Simulation summary

near-interface C dangling bond (three C–Si back bonds) in polar-face 4H-SiC/SiO2 after H addition, 1.0 Å into the 4H-SiC from interface 2, the C face, (000-1), of 4H-SiC against SiO2 by HISS (remark: one site in one model; shallow levels aren't counted; a lower structure may be missing) => energetically favored charge state across the whole 4H-SiC bandgap 0.00 e